DFT results

[TASK] yttrium nickel germanide YNi2Ge2 [I4/mmm, no. 139] (remark: not checked against measurements): Fermi surface area summed over both spins = 27.0 Å⁻², mean Fermi velocity = 5.83 ×10⁵ m/s, density of states at the Fermi level = 0.552 states/(eV atom)
[ωB97M-V//r²SCAN+rVV10] MeNH2 adsorbed on bare anatase TiO2(101), coverage 0.86 per nm², intact: adsorption energy (negative if bound) = -1.48 eV
[transition-state theory on rev-vdW-DF2//r²SCAN+rVV10 (no better than guessing on published processes)] clean (0001) surface of ruthenium in comparison with amorphous SiO2 bearing 4.1 OH per square nanometer, initial uptake of RuO4 after the inhibitor butylphosphonic acid (100 Pa; a full layer wherever it stays), precursor pressure at the surface 10 Pa (remark: this method missed its lab check on sticking probabilities; first steps on ideal surfaces, not a film's selectivity; one patch of a glass that a learned potential made; the slab has a lower form; this approach missed its lab check on selectivity; uptake on Ru(0001) may be too low): log10 of the uptake rate on Ru(0001) over that on SiO2 (150 °C) = 1.2, log10 of the uptake rate on Ru(0001) over that on SiO2 (250 °C) = 0.9
[r2SCAN meta-GGA] am-InGaZnO4, Zn atom (bonded to 4 O; 3.33 Å from the defect) at an O vacancy holding one H (charge -1; as H on metal; the missing O was bonded to 2 In, 1 Ga and 1 Zn; nearest metals In at 1.6 Å, In at 2.0 Å, Zn at 2.2 Å, Ga at 3.3 Å and Ga at 3.4 Å) (remark: not checked against measurements; a learned potential made the glass; metals trap two of the electrons, and in HSE06 such forms are almost never as stable as charge +1; without the cell's charged background, about 0.2 eV higher per unit of positive charge; with the core hole its sign may differ): initial-state Zn 1s binding-energy shift (relative to its element's mean in the defect-free film) = 0.13 eV, initial-state Zn 1s binding-energy shift (relative to the same atom without the defect) = 0.26 eV
[HSE06 hybrid DFT] zinc-blende Si0.5Ge0.5, silicon–germanium divacancy, ordered alloy, lowest-energy configuration for each charge state (remark: the spin is unsure; a charge isn't stable at this strain; not checked against measurements): change in formation energy at -2% biaxial strain in the (001) plane in the most favourable orientation (charge -2, Fermi level at the valence band top) = -709 meV
[r²SCAN-D4//ωB97X-D3(BJ)] the gas-phase dissociative ionization e⁻ + AsH2(OiPr) → AsH2 + OiPr⁺ (rearranged) + 2 e⁻ (remark: not checked against measurements): thermochemical threshold energy at 0 K = 8.32 eV
[rev-vdW-DF2 on r²SCAN+rVV10 geometries] amorphous Si30B8O72 (borosilicate glass, 4 B : 15 Si), reaction B-O + H2O → B-OH + H-O of one molecule with one B-O bond, single representative site, bond length 1.36 Å, bond angle 150° at the leaving O, nearest neighbors 3 O for the attacked B and 1 B and 1 Si for the leaving O (remark: not checked against measurements; the glass is a bond-switching model): energy of the molecule beside the bond before it reacts (relative to the free gas and the empty glass) = -0.52 eV
[r2SCAN meta-GGA] Ir(Si) Σ11 (113)/[1-10] symmetric tilt grain boundary, fcc Ir host with Si at the boundary, solute concentration at the boundary of 1 atom/0.86 nm² (remark: this method missed its lab check): segregation energy from a substitutional site in bulk Ir (negative if bound) (most stable site) = -0.54 eV
[scalar-relativistic CCSD(T)] an isolated pair of neutral Be and As atoms, lowest electronic state found, relative to the separate atoms (remark: not checked against measurements): interaction energy (0.1 Å apart) = 9244.6 eV, interaction energy (0.125 Å apart) = 6417.4 eV, interaction energy (0.15 Å apart) = 4645.3 eV, interaction energy (0.2 Å apart) = 2640.4 eV, interaction energy (0.25 Å apart) = 1637.9 eV, interaction energy (0.3 Å apart) = 1093.9 eV
[rev-vdW-DF2] the transition state for diffusion of N into the Ru(0001) surface, 1.7 N atoms/nm², between its most stable site up to 2.15 Å deep and that 2.15 to 4.3 Å deep: largest displacement of a host atom = 0.27 Å, strain energy of the host lattice = 1.93 eV
[detailed balance with unit sticking on r²SCAN+rVV10//rev-vdW-DF2] CH3 adsorbed on the Al-terminated Al3Ti(110) surface (remark: the same calculation in rev-vdW-DF2 missed its lab check on binding energies): log10 of the desorption rate constant in s⁻¹ (200 °C) = -2.4, log10 of the desorption rate constant in s⁻¹ (300 °C) = 0.7, log10 of the desorption rate constant in s⁻¹ (400 °C) = 2.8
[scalar-relativistic r²SCAN] isolated neutral P–Co diatomic system, lowest electronic state found, unrestricted calculation: net number of unpaired spins (0.2 Å apart) = 0.00, net number of unpaired spins (0.25 Å apart) = 2, net number of unpaired spins (0.3 Å apart) = 2, net number of unpaired spins (0.35 Å apart) = 2, net number of unpaired spins (0.4 Å apart) = 2, net number of unpaired spins (0.45 Å apart) = 2
[DFT-LDA] HfO2 (polar orthorhombic, No. 29) doped with Sc on 6.25% of cation sites and F on 3.12% of anion sites, zero stress, single Hf30Sc2O62F2 SQS, single domain, axis 1 ∥ long axis, axis 3 ∥ P (fluorite reference) (remark: not checked against measurements): elastic constant C44 = 94 GPa, elastic constant C55 = 99 GPa, elastic constant C66 = 138 GPa
[DFT-LDA] P21/c monoclinic HfO2 with cation-site La (6.25%) and anion-site F (3.12%), unstressed, disorder represented by a single Hf30La2O62F2 quasirandom cell (remark: not checked against measurements): mean optical permittivity = 4.90
[HISS] hexagonal lanthana, zinc substitutional on lanthanum, net spin moment: 0 μB for charge -1, 1 μB for charge -2 (remark: one charge is never the lowest (negative U); the host also self-traps holes; such values missed their lab check): vertical emission energy if radiative (hole capture at charge -2) = 3.90 eV
[PBEsol on rescaled r²SCAN geometries] intermetallic IrAl [Pm-3m, no. 221], freestanding 0.64-nm-thick (110)-oriented thin film, 3-atomic-layer slab, ordered Cl adsorption on the top side at a coverage of 7.9 × 10¹⁴ atoms/cm² (remark: not checked against measurements; the adsorbed atoms are so close that they probably repel and overlap): adsorption energy per Cl atom (against ½ Cl2, negative if bound, without zero-point energy) = -1.78 eV
[HSE06 on r²SCAN+rVV10 geometries] Hf0.25Zr0.75O2 (Pca2₁) doped with Ce at 3.12% of the cation sublattice, cell relaxed to zero stress, single Zr24Hf7CeO64 SQS, all units switched together via the tetragonal structure: computed band gap (at the transition state) = 4.19 eV
[r2SCAN meta-GGA] Ta [Im-3m], in shear on (110) along [001], other stresses relaxed (remark: past the first instability in r2SCAN): lowest phonon frequency (over a small supercell's wavevectors without the translations, negative if imaginary, at 17.5% shear strain) = -0.95 THz, lowest phonon frequency (over a small supercell's wavevectors without the translations, negative if imaginary, at 28% shear strain) = -2.17 THz
[rev-vdW-DF2 on r²SCAN+rVV10 geometries] one Cr atom on free-standing pristine monolayer h-BN, at 4% biaxial tension (remark: the same calculation in r2SCAN+rVV10 missed its lab check): binding energy (at its deepest site, against the free atom, positive if bound) = 0.29 eV, energy relative to the free atom (at the transition state for passing through) = 4.19 eV
[transition-state theory on r²SCAN+rVV10] amorphous SiO2 of ordinary density, built by bond switching, one He atom, at one cell's bottleneck, in a ring of 7 Si and 7 O atoms, centred 2.44 Å from the nearest atom of the undisturbed glass, closest contact He to O 2.47 Å (remark: this method missed its lab check on average over such films; the glass is a bond-switching model; uncertain by an order of magnitude or more; this model of silica is too open, and so too permeable): log10 of the permeability in mol/(m s Pa) (that cell's, dilute gas, 25 °C) = -14.7, log10 of the permeability in mol/(m s Pa) (that cell's, dilute gas, 200 °C) = -14.1, log10 of the permeability in mol/(m s Pa) (that cell's, dilute gas, 400 °C) = -13.7, log10 of the permeability in mol/(m s Pa) (that cell's, dilute gas, 900 °C) = -13.3
[optB88-vdW//rev-vdW-DF2] decomposition of adsorbed Rh(acac)(CO)2 to adsorbed Rh(CO)2 and adsorbed acetylacetonate on the (211) surface of rhodium, acac: acetylacetonate (remark: the same calculation in rev-vdW-DF2 missed its lab check): activation barrier from the adsorbed reactant = 0.36 eV, energy of the transition state relative to the gas-phase reactant = -3.72 eV
[PBEsol ΔSCF on HSE06 geometries] amorphous Al2O3 on amorphous InGa3Zn2O8, O atom (bonded to 1 Ga at 1.89 Å, 1 Zn at 1.93 Å and 1 W at 1.97 Å; bonded to the added W; 1.9 Å into the amorphous InGa3Zn2O8 from the interface) at W on Ga's site with added H (charge +3; spin moment 1 μB; 2.7 Å into the amorphous InGa3Zn2O8 from the interface) in a stack (remark: atoms' shifts narrowly missed their lab check; one small model of the interface; includes a wider rearrangement of the stack; a lower structure may be missing): initial-state part of the O 1s shift (relative to the mean line inside the amorphous InGa3Zn2O8 without the defect) = 1.55 eV, final-state (screening) part of the O 1s shift (relative to the mean line inside the amorphous InGa3Zn2O8 without the defect) = -0.20 eV
[transition-state theory on rev-vdW-DF2//r²SCAN+rVV10] bare TiN(100), reaction MoO2Cl2 → MoO2Cl2* (between the inhibitors) at a full inhibitor layer of aniline (bound by aniline → C6H6N* + ½ H2; 4.5 per nm²), 1.78 nm² cell, gas at 10 Pa (remark: not checked against measurements; from a constrained structure, not a true saddle; its electronic state is in doubt; the top may be a constrained point on the way into the layer; with estimated vibrations): Arrhenius activation energy of the reaction from the adsorbed state (400 °C) = 1.36 eV, log10 of the rate constant of the reaction from the adsorbed state in s⁻¹ (400 °C) = 2.0
[HSE06 on r²SCAN geometries] amorphous InGaZnO_x (In/Ga/Zn molar ratio 2/2/1), H atom (neighbours In at 1.82 Å (which has 5 O), In at 2.06 Å (5 O); nearest O at 2.54 and 2.63 Å) at interstitial H (charge -1; as H on metal; nearest metals In at 1.8 Å, In at 2.1 Å, Ga at 3.3 Å, Zn at 3.4 Å and In at 3.6 Å) (remark: such values missed their lab check, which had only other elements; a learned potential made the glass; usually not the lowest form at this charge): quadrupole coupling C_Q of ²H = 0.049 MHz, field-gradient asymmetry η = 0.49
[harmonic transition-state theory on r²SCAN+rVV10//rev-vdW-DF2] the reaction Al(C2H5)2* + ScI3* → Al(C2H5)2I* + ScI2* on Al/Sc-terminated Al3Sc(111) (remark: the same calculation in rev-vdW-DF2 missed its lab check on barriers; a lower path, on which other bonds change too, may exist): log10 of the forward rate constant in s⁻¹ (200 °C, per site at unit coverages) = -1.3, log10 of the forward rate constant in s⁻¹ (300 °C, per site at unit coverages) = 1.1, log10 of the forward rate constant in s⁻¹ (400 °C, per site at unit coverages) = 2.7
[rev-vdW-DF2] 3-layer-thick H-MoTe2 film stacked AbA-BaB-AbA, stacking listed bottom to top, anions in uppercase (remark: not checked against measurements): valence band maximum relative to the vacuum above = -4.998 eV, conduction band minimum relative to the vacuum above = -4.150 eV
[ωB97M-V//ωB97X-D3(BJ)] gaseous SiH2(OAc), name: (acetato)dihydridosilicon (remark: not checked against measurements): adiabatic ionization energy = 5.87 eV
[r2SCAN meta-GGA] CsCl-type ruthenium aluminide, nickel substitutional on aluminum (remark: not checked against measurements): relaxation volume = -2.4 Å³, slope of the formation energy with tensile biaxial strain in the (001) plane = 35 meV/%, slope of the formation energy with tensile strain under uniaxial stress along [100] = 12 meV/%
[ωB97M-V//r²SCAN+rVV10] α-AlF3(01-12) with a single AlF3 ad-unit, reaction Al(acac)* + F* + Hacac(g) → Al(acac)2* + HF(g) at the added Al atom (originally bonded to 5 F), surface unit cell of 1.92 nm² (remark: not checked against measurements; a state may be metastable): reaction energy of the ligand's uptake = -0.64 eV
[r²SCAN+rVV10] polar orthorhombic (Pca21) ZrO2 with Ce on 6.25% of the cation sites, (001) film at -1% biaxial strain, one quasi-random Zr30Ce2O64 cell, uniform polarization reversal with oxygen crossing the cation planes, through Pbcm: volume per cation site (at the transition state) = 33.31 Å³, computed band gap (at the transition state) = 2.41 eV
[HSE06 on r²SCAN+rVV10 geometries] a proton bound to O at the 180° domain wall on (100) in polar orthorhombic (Pca21) HfO2, with the tetragonal pattern kept and the polar layers in register, charge +1, defect at (0.25, 0.75, 0.25) of the non-polar parent's cell, 3-fold O site, one defect per 51 Å² of wall, wall moving with oxygen staying in its cation tetrahedron (remark: not checked against measurements; depends on the cell's width): barrier for the same area of wall without the defect = 0.337 eV
[B2GP-PLYP-D3(BJ)//ωB97X-D3(BJ)] GaF3(CO) → GaF2(CO) + F (gas phase) (remark: not checked against measurements): bond dissociation energy at 0 K = 5.45 eV